Calculated properties

lone Ni ad-atom on Au(100) | r2SCAN+rVV10 (remark: this method missed its lab check on barriers) | surface migration energy by the hopping mechanism, easiest direction: 0.963 eV | exchange diffusion barrier with a surface atom: 0.265 eV
beta-Ga2O3 in C2/m, Zn-Al pair (ZnGa–AlGa), charge 0, spin 1/2, on the Ga site with 4 O at a mean 1.84 Å and the Ga site with 6 O at a mean 2.00 Å, about C1 symmetry, nucleus: Zn with 4 O at 1.89 to 2.03 Å, part of the defect, 2.03 Å from the atom with the most spin | PBEsol on HSE06 geometries | quadrupole coupling constant of ⁶⁷Zn: 22.1 MHz | local spin population from Voronoi analysis: 0.018 electrons
an extra Nb atom in amorphous Ti38B25N37, relaxed from the largest voids, mean over sites | r2SCAN (remark: a learned potential made the glass) | net atomic charge of Nb from Bader analysis, saddle point of the easiest hop: 1.41 e | atomic volume of Nb from Bader analysis, saddle point of the easiest hop: 13.6 Å³ | μ(Nb) at the saddle point, lowest-barrier hop: 0 μ_B | d_min(Nb–X), X = any atom, at the lowest-energy-barrier saddle point: 2.04 Å
arsenic at the Σ5 (210)[001] symmetric tilt grain boundary in bcc molybdenum, optimal segregation site, A = 0.89 nm² per solute atom | r2SCAN | distance from the As solute to the nearest Mo atom: 2.54 Å | Bader charge of the arsenic solute: -0.96 e | Voronoi atomic volume of segregated As: 14.6 Å³
Ni2Si in Pnma, Pd interstitial defect (Pd_i) | RPBE on r2SCAN geometries (remark: not checked against measurements; it pushes an atom of Ni off its site) | solution energy of Pd relative to bulk Pd: 2.68 eV
interfacial Mo in the Cu(111)/Ti-TiN(111) coincidence interface (Ti-terminated TiN), one solute per 0.66 nm² of interface, lattice-matched at 4:3 surface cells with a 30° twist, mismatch strain of -2.4% and -2.4% taken up by TiN | RPBE (remark: the same calculation in r2SCAN missed its lab check; an idealized interface, with no sites tried inside the TiN; the conductor would break within itself first) | Rice-Wang ΔW_sep per solute, solute retained on the cleaved Cu surface (< 0 embrittling): 0.94 eV
Ga vacancy near the Al2O3/In0.5Ga0.5As(110) interface, 1.0 Å from interface 1 toward the In0.5Ga0.5As bulk, top (110) In0.5Ga0.5As/Al2O3 boundary, bonds to 3 As + 1 O | r2SCAN (remark: one site in one model; includes a wider rearrangement of the stack; the carrier is trapped on other atoms nearby; not converged with the cell's size; the same calculation in HSE06 missed its lab check) | Hubbard U of the defect level, U_eff, with q = -1 as the middle charge state: 1.14 eV | Hubbard U of the defect level, U_eff, with q = -2 as the middle charge state: -0.33 eV
10-cation-layer free-standing slab of F-43m zinc blende ZnO bounded by (110) faces, Miller indices referred to a 4.5 × 4.5 × 4.5 Å cell, 2×2 surface cell, 3 H2O adsorbed per 58 Å² cell on each surface | r2SCAN+rVV10 (remark: not checked against measurements) | cation interlayer relaxation Δd_1,2 vs. bulk (counted from the surface inward, top and bottom averaged): 9.7 % | cation interlayer relaxation Δd_2,3 vs. bulk (counted from the surface inward, top and bottom averaged): -3.5 % | cation interlayer relaxation Δd_3,4 vs. bulk (counted from the surface inward, top and bottom averaged): 1.5 % | cation interlayer relaxation Δd_4,5 vs. bulk (counted from the surface inward, top and bottom averaged): -1.0 % | cation interlayer relaxation Δd_5,6 vs. bulk (counted from the surface inward, top and bottom averaged): 0.8 %
InP in F-43m, interstitial Be at the P core of the 30° Shockley partial, Burgers vector 1/6⟨112⟩, line along ⟨110⟩, glide plane (111), core structure: glide set, with its core atoms paired along the line, one defect per 16.7 Å of line | r2SCAN (remark: this method missed its lab check in Si) | binding energy to the dislocation (positive = attractive) at a Fermi level 0.49 eV above the VBM: 1.67 eV | binding energy to the dislocation (positive = attractive) at a Fermi level 0.99 eV above the VBM: 2.67 eV
Mo segregated at the Σ9 (114)[1-10] symmetric tilt grain boundary in fcc Ir, solute on the Ir site 3.1 Å away from the interface plane, boundary area of 1.25 nm² per solute atom | r2SCAN (remark: this method missed its lab check) | energy of the segregated solute minus that of the solute on a substitutional site in bulk Ir: -0.06 eV
a-InGaZnO (In:Ga:Zn = 3:2:1), Ga atom (neighbours O at 1.82, 1.83 and 1.88 Å; H at 1.67 Å; nearest metal Ga at 2.78 Å; 1.67 Å from the defect) at an O vacancy holding one H (charge -1; as H on metal; the missing O was bonded to 2 In and 2 Ga; nearest metals Ga at 1.7 Å, Ga at 1.9 Å, In at 2.9 Å, In at 3.4 Å and In at 3.4 Å) | HSE06 ΔSCF on r2SCAN geometries (remark: not checked against measurements; a learned potential made the glass; it may ionize in a larger cell; metals trap two of the electrons, and in HSE06 such forms are almost never as stable as charge +1; includes a lasting rearrangement of the glass; without the cell's charged background, about 0.2 eV higher per unit of positive charge) | Ga 2p BE shift vs. mean Ga BE of the defect-free film: 0.64 eV
AlN(10-10), with one NH2 on each top Al and one H on each top N, C atom (in C2H5Zn; bonded to 2 H, C and Zn) of the adsorbed product of the step N-H* + ZnEt2 → N-ZnEt* + C2H6, coverage 1.08 per nm² | HSE06 ΔSCF on r2SCAN+rVV10 geometries (remark: its lab check passed, but had no case like this; the product may have lower forms) | BE(C 1s) relative to E_vac of the surface prior to adsorption (single-line experimental calibration): 288.02 eV
a-InGaO (In:Ga = 1:1), O atom (bonded to 1 In and 2 Ga; 3.73 Å from the defect) at an O vacancy (charge 0; the missing O was bonded to 1 In and 2 Ga; nearest metals In at 1.5 Å, Ga at 1.8 Å, Ga at 2.5 Å, Ga at 3.0 Å and Ga at 3.6 Å) | LAK on r2SCAN geometries (remark: such values missed their lab check; a learned potential made the glass) | ¹⁷O C_Q: 4.22 MHz
tetragonal GeO2, Ru substitutional on Ge (RuGe), charge 0, spin 1, about D2h symmetry, nucleus: O with 3 Ge at 1.88 to 1.91 Å, 3.93 Å from the atom with the most spin, mean of 8 alike | PBEsol on HSE06 geometries | ¹⁷O isotropic hyperfine coupling constant: -1.17 MHz | ¹⁷O dipolar hyperfine coupling T (A∥ = a_iso + 2T): -0.50 MHz | ¹⁷O quadrupole coupling constant: 7.77 MHz | local spin population from Voronoi analysis: 0.005 electrons
bixbyite In2O3, Ti-C pair (TiIn–CO), charge +2, spin 1/2, on the In site with 6 O at a mean 2.19 Å, about C1 symmetry, nucleus: In with 5 O at 2.16 to 2.20 Å and 1 C at 2.40 Å, 2.4 Å from the atom with the most spin | HSE06 (remark: the isotropic part lacks core polarization) | Fermi contact hyperfine parameter a of ¹¹⁵In: 386 MHz | anisotropic ¹¹⁵In hyperfine interaction constant b (A∥ = a + 2b): 26.2 MHz
F⁻-induced Ga–N bond scission in the GaN model cluster Ga(OH)F(H2O)-NHGa(OH)2(H2O) in water, plus 3 explicit H2O, etchant conc. 1 M, route beginning with attachment of the incoming group to the metal | LC-ωPBE-D3(BJ)/SMD//B3LYP-D4 (remark: this method missed its lab check; the metal has fewer neighbors than in many solids, so may react far more easily than its film; the metal may hold too few waters; ωB97M-V's barriers on metals are below measured ones; forms with a further bridge, which can be much lower, were left out) | largest free energy barrier at 25 °C measured from the reactants or any preceding minimum: 56.4 kJ mol⁻¹ | common logarithm of the transition-state theory (TST) rate per bond per second in 1 molar etchant at 25 °C: 2.9
one sulfur atom introduced into the amorphous Ru50Ta50 structure, not ZPE-corrected, mean across cells | PBEsol on rescaled r2SCAN geometries (remark: not checked against measurements; the chain of hops may not join up in DFT; for H in metallic glasses such barriers are mostly above the measured ones; a learned potential made the glass) | Ea,perm (per atom, vs. triplet S2 gas): -0.01 eV | Ea for diffusion: 2.29 eV
monoclinic HfO2 in P21/c, C on O's site next to Si on Hf's site, on the O site with 3 Hf neighbours at a mean 2.08 Å, net spin 1 μB at charge +3 and 0 μB at charge +2 | HISS (remark: it has rearranged away from the named sites) | configuration coordinate displacement ΔQ for the +3/+2 transition: 2.80 amu^½ Å | max. atomic displacement, +3/+2: 0.25 Å
perovskite BaTiO3 with 1 Bi_Ba and 1 Na_Ba substitutions in 8 formula units, clamped single-domain crystal at 0 K, lowest-energy atomic arrangement found, optimized at zero stress, space group Cm, referred to pseudocubic axes a ≤ b ≤ c | r2SCAN+rVV10 with PBEsol's Born charges and ε∞ (remark: this method missed its lab check; functionals give different space groups; seems to include a switch that may be irreversible; the cell is polar, so this may be a frozen ferroelectric's response) | εr along b between E = −1 and +1 MV/cm: 133 | P_ind along b (E = 1 MV/cm, stiffer sense): 9.76 μC/cm2 | stored energy density ∫E dP from 0 to 1 MV/cm along b, on the stiffer side of the P–E curve: 3.62 J/cm³
α-Al2O3 in R-3c, As on O's site, net spin 1 μB at charge +2 and 0 μB at charge +1 | DD-r2SCAN (remark: one charge is never the lowest (negative U); such barriers missed their lab check, and real ones can be far lower) | Marcus barrier for hole capture in charge state +1: 1.11 eV
Zn occupying a Ni site at the coincidence-site-lattice Σ9 (221)[1-10] symmetric tilt boundary in CsCl-type NiAl, replacing the least crowded nickel atom, one solute atom for every 0.74 nm² | r2SCAN (remark: not checked against measurements) | segregation energy relative to a substitutional site in bulk NiAl (negative = favorable segregation): -0.41 eV
4H-SiC, Sc-B pair (ScSi–BC), lowest-energy structure taken separately for each charge | HSE06 (remark: not checked against measurements) | acceptor ionization energy (0/-): 1.35 eV | pressure coefficient of ε(0/-1) − EV: 12 meV/GPa | pressure coefficient of the (0/-1) transition level relative to the conduction band, as depth below the CBM: -10 meV/GPa
a-InGaZnO (In:Ga:Zn = 5:1:3), O atom (of a hydroxyl; neighbours Zn at 2.09 Å (which has 5 O), In at 2.13 Å (5 O), In at 2.49 Å (5 O); H at 1.002 Å; 1.0 Å from the defect) at interstitial H (charge -1; as a hydroxyl; nearest metals Zn at 2.3 Å, Zn at 2.4 Å, In at 2.5 Å, Zn at 2.7 Å and Ga at 2.8 Å) | HSE06 ΔSCF on r2SCAN geometries (remark: a learned potential made the glass; the structure isn't a minimum in HSE06; it may ionize in a larger cell; metals trap two of the electrons, and in HSE06 such forms are almost never as stable as charge +1; includes a lasting rearrangement of the glass; without the cell's charged background, about 0.2 eV higher per unit of positive charge) | O 1s BE shift vs. mean O BE of the defect-free film: 1.22 eV
the aqueous conversion of [Fe(C6H6O7)(H2O)3] (octahedral, quintet, ligand bound by 1 alcohol OH and 2 carboxyl O, protonated at carboxyl O and coordinated alcohol O) to [Fe(C6H6O7)(H2O)2] (trigonal bipyramidal, quintet, ligand bound by 1 alcohol OH and 2 carboxyl O, protonated at carboxyl O and coordinated alcohol O), balanced by liquid water; ligand, in any protonation state: citrate | ωB97M-V/SMD//B3LYP-D4 with no outer waters (remark: not checked against measurements) | standard Gibbs free energy change at 25 °C: 16.7 kJ mol⁻¹